1. K<sub>7</sub>SrLu<sub>2</sub>B<sub>15</sub>O<sub>30</sub> (space group R32): r²SCAN mean net atomic charge of K from Bader analysis 0.88 e, mean net atomic charge of Sr from Bader analysis 1.68 e, mean net atomic charge of Lu from Bader analysis 2.30 e, mean net atomic charge of B from Bader analysis 2.41 e, mean net atomic charge of O from Bader analysis -1.62 e
2. Ni<sub>3</sub>Ir<sub>2</sub>Cu (space group Fddd): r²SCAN mean net atomic charge of Ni from Bader analysis 0.20 e, mean net atomic charge of Ir from Bader analysis -0.41 e, mean net atomic charge of Cu from Bader analysis 0.22 e
3. InOF (space group P4<sub>1</sub>2<sub>1</sub>2): r²SCAN mean net atomic charge of In from Bader analysis 2.05 e, mean net atomic charge of O from Bader analysis -1.26 e, mean net atomic charge of F from Bader analysis -0.79 e
4. C<sub>6</sub>H<sub>11</sub>ClNO<sub>2</sub>Rh (space group P-1): r2SCAN+rVV10 mean net atomic charge of N from Bader analysis -1.08 e, mean net atomic charge of H from Bader analysis 0.06 e, mean net atomic charge of Rh from Bader analysis 0.67 e, mean net atomic charge of C from Bader analysis 0.45 e, mean net atomic charge of O from Bader analysis -1.19 e, mean net atomic charge of Cl from Bader analysis -0.62 e
5. SrBi<sub>2</sub>IrO<sub>6</sub> (space group P2<sub>1</sub>/c): r²SCAN mean net atomic charge of Sr from Bader analysis 1.62 e, mean net atomic charge of Bi from Bader analysis 1.83 e, mean net atomic charge of Ir from Bader analysis 1.78 e, mean net atomic charge of O from Bader analysis -1.18 e
6. Tl<sub>3</sub>Pu<sub>3</sub>HfS<sub>8</sub> (space group R-3m): r2SCAN+rVV10 mean net atomic charge of Tl from Bader analysis 0.63 e, mean net atomic charge of Pu from Bader analysis 1.80 e, mean net atomic charge of Hf from Bader analysis 2.24 e, mean net atomic charge of S from Bader analysis -1.19 e
7. Zr<sub>3</sub>NiRhAuAl<sub>3</sub> (space group P-6): r²SCAN mean net atomic charge of Zr from Bader analysis 1.60 e, mean net atomic charge of Ni from Bader analysis -3.01 e, mean net atomic charge of Rh from Bader analysis -2.52 e, mean net atomic charge of Au from Bader analysis -2.52 e, mean net atomic charge of Al from Bader analysis 1.08 e
8. FePt3 (space group Pmmn): r²SCAN mean net atomic charge of Fe from Bader analysis 1.01 e, mean net atomic charge of Pt from Bader analysis -0.34 e
9. MgPd<sub>9</sub>Zn<sub>2</sub> (space group P4/mmm): r²SCAN mean net atomic charge of Mg from Bader analysis 1.62 e, mean net atomic charge of Pd from Bader analysis -0.31 e, mean net atomic charge of Zn from Bader analysis 0.58 e
10. ScAg<sub>2</sub>Zn<sub>9</sub> (space group R-3m): r²SCAN mean net atomic charge of Sc from Bader analysis 1.54 e, mean net atomic charge of Ag from Bader analysis -0.17 e, mean net atomic charge of Zn from Bader analysis -0.13 e
11. K3LuSb2O6 (space group P-3m1): r²SCAN mean net atomic charge of K from Bader analysis 0.83 e, mean net atomic charge of Lu from Bader analysis 2.25 e, mean net atomic charge of Sb from Bader analysis 1.73 e, mean net atomic charge of O from Bader analysis -1.37 e
12. LaCo2Si (space group P63/mmc): r²SCAN mean net atomic charge of La from Bader analysis 1.34 e, mean net atomic charge of Co from Bader analysis -0.43 e, mean net atomic charge of Si from Bader analysis -0.47 e